formula & case & method & remark & result \\
\hline
reaction H2* → 2 H* on Al-terminated θ-CuAl2(001) precovered with 9.6 Cl per nm² & slab area 1.46 × 10⁻¹⁴ cm² per cell & r²SCAN+rVV10//rev-vdW-DF2 & not checked against measurements; the surface itself rearranges; the layer has a lower arrangement that the search missed; may include a further rebuilding of the surface & ΔE of reaction with adsorbates at infinite separation -0.41 eV \\
the reaction CH3NCH2* → CH3NCH* + H* on Ru/Si-terminated CsCl-type RuSi(110) & - & optB88-vdW//rev-vdW-DF2 & not checked against measurements & ΔE of reaction with adsorbates at infinite separation 0.12 eV \\
surface reaction MoHOF3(ads) + H(ads) → MoOF3(ads) + H2(ads) on Mo(110) & - & optB88-vdW//rev-vdW-DF2 & this method puts whole depositions too far uphill & ΔE of reaction with adsorbates at infinite separation 0.32 eV \\
the reaction Ru(tmm)(CO)3* → Ru(CH2C(CH)CH2)(CO)3* + H* on Ru(10-11) & tmm: trimethylenemethane & optB88-vdW//rev-vdW-DF2 & this method puts whole depositions too far uphill & ΔE of reaction with adsorbates at infinite separation -0.74 eV \\
reaction Rh(cod)* → Rh(cyclo[CCH2CH2CHCHCH2CH2CH])* + H* on Rh(211) & cod: 1,5-cyclooctadiene & RPBE//rev-vdW-DF2 & this method puts whole depositions too far uphill & ΔE of reaction with adsorbates at infinite separation -0.15 eV \\
surface reaction CH3CH2OH(ads) + Cl(ads) → CH3CH2O(ads) + HCl(ads) on Ir(111) & - & optB88-vdW//rev-vdW-DF2 & not checked against measurements & ΔE of reaction with adsorbates at infinite separation 1.22 eV \\
SiF2CH3(ads) → SiFCH3(ads) + F(ads) on Si-terminated RhSi(011) (MnP type, axes b < a < c) & - & r²SCAN+rVV10//rev-vdW-DF2 & not checked against measurements & ΔE of reaction with adsorbates at infinite separation -0.43 eV \\
amorphous SiO2 film surface with an areal OH density of 4.1/nm² & reaction [CHO2]* + HfCp(NMe2)3 → NMe2* + [CHO2]Hf(C5H5)(NMe2)2 (HfCp(NMe2)3 = (cyclopentadienyl)tris(dimethylamido)hafnium) at a full inhibitor layer of HCOOH (bound by HCOOH + OH* → CHO2* + H2O; 4.1 per nm²), less one molecule per cell,, 1.45 nm² of surface per supercell & r²SCAN+rVV10 & not checked against measurements; one patch of a glass that a learned potential made; the slab has a lower form & final-state energy with products adsorbed, relative to reactants at infinite separation -0.81 eV \\
reaction of Al(CH3CH(CH2)CH3)3I* with ScI2* to give Al(CH3CH(CH2)CH3)2I* and Sc(CH3CH(CH2)CH3)I2* on the Al/Sc-terminated (111) surface of Al3Sc & - & r²SCAN+rVV10//rev-vdW-DF2 & this method puts whole depositions too far uphill; an adsorbate has partly split & ΔE of reaction with adsorbates at infinite separation -0.95 eV \\
TiN(111), with a full layer of O in the places of the next N, and H on one O in three & reaction O-H* + MoCp2H2 → O-MoH2(C5H5)* + CpH (MoCp2H2 = bis(cyclopentadienyl)dihydridomolybdenum), 0.93 nm² cell & optB88-vdW//r²SCAN+rVV10 & not checked against measurements; the gaseous product is hardly bound there & final-state energy with products adsorbed, relative to reactants at infinite separation 0.53 eV \\
otherwise H-covered Si(001)-2×1 & reaction Cl* + H* → HCl(g) (recombinative desorption) with one atom from each of two neighbouring top atoms that aren't dimerised (GeH-Cl and GeH-H), 2.36 nm² cell & HSE06-D3(BJ)//r²SCAN+rVV10 & not checked against measurements; the surface rearranged as it relaxed & ΔE_rxn (separated products) 0.46 eV; ΔE(ads. products), pre-desorption reaction energy 0.29 eV; desorption energy of the volatile product 0.17 eV \\
elementary step BH2Cl* + * → BH2* + Cl* on Cu(111) & - & r²SCAN+rVV10//rev-vdW-DF2 & not checked against measurements & ΔE of reaction with adsorbates at infinite separation -0.05 eV \\
the reaction MoO2(NH)Br* → MoO2NBr* + H* on Mo/N-terminated β-Mo2N(001) & - & RPBE//rev-vdW-DF2 & this method puts whole depositions too far uphill; the program warned about an electronic state & ΔE of reaction with adsorbates at infinite separation 0.33 eV \\
otherwise H-covered 4H-SiC(11-20) & reaction SiCl2(g) → SiCl2* (addition to dangling bonds; one Si atom bonds to the bare site) at a bare Si atom, neighbouring C capped by H, 1.07 nm² simulation cell & ωB97M-V//r²SCAN+rVV10 with a CCSD(T) cluster correction & not checked against measurements & reaction energy relative to the separated reactants -1.76 eV \\
amorphous HfO2 with 6.7 OH per nm² & reaction O-H* + Hf(NMe2)4 → O-Hf(NMe2)3* + HNMe2 (Hf(NMe2)4 = tetrakis(dimethylamido)hafnium) at a full inhibitor layer of 1,2,4-triazole (bound by triazole + OH* → C2H2N3* + H2O; 4.2 per nm²), 1.19 nm² cell & optB88-vdW//r²SCAN+rVV10 & not checked against measurements; a surface atom is drawn up, over an unknown barrier; one patch of a glass that a learned potential made & final-state energy with products adsorbed, relative to reactants at infinite separation -0.60 eV; overall reaction energy, separated reactants to separated products -0.27 eV \\
splitting of surface-bound SiHF into adsorbed SiH and one fluorine adatom on the silicon-terminated (111) face of C54-structure TiSi2 precovered with 17.6 extra silicon atoms per square nanometer & slab area 1.36 × 10⁻¹⁴ cm² per cell & rev-vdW-DF2 & not checked against measurements; the surface itself rearranges; the layer rearranges into a lower form than its reference; an adsorbed state may be short-lived; the layer has a lower arrangement that the search missed; the search may have missed a lower arrangement of the layer & ΔE of reaction with adsorbates at infinite separation 0.16 eV \\
CH2NH2(ads) → CHNH2(ads) + H(ads) on Si-terminated PtSi(011) (axes b < a < c) & - & rev-vdW-DF2 & not checked against measurements & ΔE of reaction with adsorbates at infinite separation 0.15 eV \\
elementary step WO2Cl2* + * → WOCl2* + O* on W(110) & - & rev-vdW-DF2 & this method puts whole depositions too far uphill; a pose with a barely broken bond is lower & ΔE of reaction with adsorbates at infinite separation -0.67 eV \\
reaction Al(N(CH3)2)(Cp)* → Al(N(CH3)2)* + (Cp)* on Al-terminated Al3Ti(110) & - & rev-vdW-DF2 & this method puts whole depositions too far uphill & ΔE of reaction with adsorbates at infinite separation 0.82 eV \\
elementary step SiCl2F* + * → SiClF* + Cl* on NiSi2(111) with Si termination & - & optB88-vdW//rev-vdW-DF2 & not checked against measurements & ΔE of reaction with adsorbates at infinite separation 0.14 eV \\
reaction CCHCHC* → CHCHC* + C* on Mo/Si-terminated tetragonal MoSi2(110) & - & rev-vdW-DF2 & not checked against measurements & ΔE of reaction with adsorbates at infinite separation 0.03 eV \\
BPSG dielectric containing three boron and two phosphorus atoms per 14 silicon atoms (represented by Si28B6P4O75) & reaction P-O + NH3 → P-NH2 + H-O of one molecule with one P-O bond, average of 3 typical bonds & r²SCAN on r²SCAN+rVV10 geometries & the same calculation in r2SCAN+rVV10 missed its lab check on reaction energies; the glass is a bond-switching model & product-state energy with the free molecule plus empty glass as the zero of energy (negative = more stable) 0.26 eV \\
the reaction AlH2(acac)* → AlH2* + acac* on Al-terminated RuAl(100) & acac: acetylacetonate & rev-vdW-DF2 & this method puts whole depositions too far uphill & ΔE of reaction with adsorbates at infinite separation 1.06 eV \\
C2H6(a) → 2 CH3(a) over Ni(111) & - & rev-vdW-DF2 & not checked against measurements & ΔE of reaction with adsorbates at infinite separation 0.07 eV \\
bare cubic TaN(100), distorted & reaction Ru(dmpd)2 → C14H21Ru* + H* (by C-H scission, on the surface's metal atoms; Ru(dmpd)2 = bis(2,4-dimethylpentadienyl)ruthenium), 1.54 nm² of surface per supercell & optB88-vdW//r²SCAN+rVV10 & not checked against measurements; its electronic state is in doubt; other bonds change too; the ideal slab's distortion is peculiar to this cell & final-state energy with products adsorbed, relative to reactants at infinite separation -4.91 eV \\
elementary step N2O* + * → N2* + O* on Co(0001) & - & rev-vdW-DF2 & not checked against measurements & ΔE of reaction with adsorbates at infinite separation -2.80 eV \\
MoCl* + H* → Mo* + HCl* on an Si-terminated Mo3Si(110) slab & - & r²SCAN+rVV10//rev-vdW-DF2 & this method puts whole depositions too far uphill & ΔE of reaction with adsorbates at infinite separation 1.90 eV \\